First-principles data

bare W(110), ordered monolayer of the phosphonic acid C10H6F17O3P (R-PO(OH)2 → RPO3H* + ½ H2, R = 1H,1H,2H,2H-perfluorodecyl), 2.36 molecules per nm², 1 per cell by optB88-vdW on rev-vdW-DF2 geometries (remark: this kind of calculation missed its lab check; such changes were mostly too negative; noisy by about 0.05 eV) -> ΔWF upon coating -1.87 eV
clean Ru(0001) single-crystal surface, ordered monolayer of the phosphonic acid C8H19O3P (R-PO(OH)2 → RPO3H* + ½ H2, R = octyl), coverage 3.97 molecules nm⁻², 1 per surface cell by r2SCAN+rVV10 on rev-vdW-DF2 geometries (remark: this kind of calculation missed its lab check; such changes were mostly too negative) -> ΔWF upon coating -2.51 eV
clean TiN(100), ordered monolayer of the thiol C12H10S (R-SH → RS* + ½ H2, R = biphenyl-4-yl), coverage 3.2 molecules nm⁻², 2 per surface cell by optB88-vdW on rev-vdW-DF2 geometries (remark: this kind of calculation missed its lab check; such changes were mostly too negative; noisy by about 0.05 eV) -> ΔWF upon coating 0.88 eV
TiO$_2$(101) (anatase, clean surface), ordered monolayer of the alcohol C4H10O (R-OH → RO* + H*, R = butyl, H* on a surface anion), coverage 3.45 molecules nm⁻², 2 per surface cell by rev-vdW-DF2 (remark: this kind of calculation missed its lab check; such changes were mostly too negative; protons moved, so the layer isn't quite the equation's product) -> WF shift vs. uncoated substrate (flat-band vacuum-level step) -1.72 eV
clean monoclinic HfO$_2$(001), ordered monolayer of the phosphonic acid C18H39O3P (R-PO(OH)2 → RPO3H* + H*, R = octadecyl, H* on a surface anion), coverage 3.79 molecules nm⁻², 1 per surface cell by r2SCAN+rVV10 on rev-vdW-DF2 geometries (remark: this kind of calculation missed its lab check; such changes were mostly too negative) -> WF shift vs. uncoated substrate (flat-band vacuum-level step) -1.54 eV
clean Au(111) single-crystal surface, ordered monolayer of the phosphonic acid C8H19O3P (R-PO(OH)2 → RPO3* + H2, R = octyl), coverage 4.58 molecules nm⁻², 1 per surface cell by optB88-vdW on rev-vdW-DF2 geometries (remark: this kind of calculation missed its lab check; such changes were mostly too negative; noisy by about 0.05 eV; without the herringbone reconstruction) -> ΔWF upon coating 0.04 eV
clean Cu(100) single-crystal surface, ordered monolayer of the thiol C12H23F3S (R-SH → RS* + ½ H2, R = 12,12,12-trifluorododecyl), coverage 3.94 molecules nm⁻², 1 per surface cell by BEEF-vdW on rev-vdW-DF2 geometries (remark: this kind of calculation missed its lab check; without the metal adatoms that real thiolates bind; such changes were mostly too negative) -> ΔWF upon coating -0.20 eV
bare Co(0001), ordered monolayer of the alkyne C14H26 (R-C≡CH → RCC* + ½ H2, R = dodecyl), 5.44 molecules per nm², 2 per cell by BEEF-vdW on rev-vdW-DF2 geometries (remark: this kind of calculation missed its lab check; such changes were mostly too negative) -> ΔWF upon coating -1.22 eV
bare Mo(110), ordered monolayer of the alcohol C12H26O (R-OH → RO* + ½ H2, R = dodecyl), 4.09 molecules per nm², 2 per cell by rev-vdW-DF2 (remark: this kind of calculation missed its lab check; such changes were mostly too negative) -> ΔWF upon coating -1.98 eV
clean monoclinic ZrO$_2$(-111), ordered monolayer of the thiol C18H38S (R-SH → RS* + H*, R = octadecyl, H* on a surface anion), coverage 2.25 molecules nm⁻², 1 per surface cell by rev-vdW-DF2 (remark: this kind of calculation missed its lab check; such changes were mostly too negative) -> WF shift vs. uncoated substrate (flat-band vacuum-level step) -0.71 eV
hydroxylated α-Al2O3(0001), with 15.3 bridging OH per nm², ordered monolayer of the aminosilane C14H16F17NSi (O-H* + R-SiMe2(NMe2) → O-SiMe2R* + HNMe2, R = 1H,1H,2H,2H-perfluorodecyl), 2.04 molecules per nm², 2 per cell by rev-vdW-DF2 (remark: this kind of calculation missed its lab check; such changes were mostly too negative) -> WF shift vs. uncoated substrate (flat-band vacuum-level step) 0.99 eV
α-quartz SiO$_2$(0001) slab with a geminal hydroxyl coverage of 9.7 OH/nm², ordered monolayer of the aminosilane C12H29NSi (O-H* + R-SiMe2(NMe2) → O-SiMe2R* + HNMe2, R = octyl), coverage 2.44 molecules nm⁻², 2 per surface cell by r2SCAN+rVV10 on rev-vdW-DF2 geometries (remark: this kind of calculation missed its lab check; such changes were mostly too negative) -> WF shift vs. uncoated substrate (flat-band vacuum-level step) -0.98 eV
Si(111), with one H on each top Si atom, ordered monolayer of the alkyne C10H18 (Si-H* + R-C≡CH → Si-CH=CHR*, R = octyl), 3.13 molecules per nm², 2 per cell by optB88-vdW on rev-vdW-DF2 geometries (remark: this kind of calculation missed its lab check; such changes were mostly too negative) -> WF shift vs. uncoated substrate (flat-band vacuum-level step) -0.91 eV
4H-SiC(0001), with one OH on each top Si atom, ordered monolayer of the silanetriol C8H20O3Si (O-H* + R-Si(OH)3 → O-Si(OH)2R* + H2O, R = octyl), coverage 4.88 molecules nm⁻², 2 per surface cell by BEEF-vdW on rev-vdW-DF2 geometries (remark: this kind of calculation missed its lab check; on the hexagonally stacked one of this polytype's two terraces; such changes were mostly too negative; the silanes aren't cross-linked) -> WF shift vs. uncoated substrate (flat-band vacuum-level step) 0.31 eV